DFT results

Crystal  System  Method  Remark  Initial-state contribution to the Zn 1s binding energy shift from the average over Zn atoms in the defect-free film [eV]  Initial-state Zn 1s core-level binding energy shift relative to the same atom in the defect-free structure [eV]
amorphous InGaZnO4 with a low mass density of 4.75 g cm⁻³  Zn atom (neighbours O at 1.85, 1.96 and 2.03 Å; H at 1.71 Å; nearest metal Zn at 2.50 Å; 1.71 Å from the defect) at an O vacancy holding two H (charge 0; as two H on metals; the missing O was bonded to 1 In and 3 Zn; nearest metals Zn at 1.9 Å, In at 2.0 Å, Zn at 2.1 Å, Zn at 2.9 Å and Zn at 3.1 Å)  r2SCAN  not checked against measurements; a learned potential made the glass; with the core hole its sign may differ  -0.07  0.07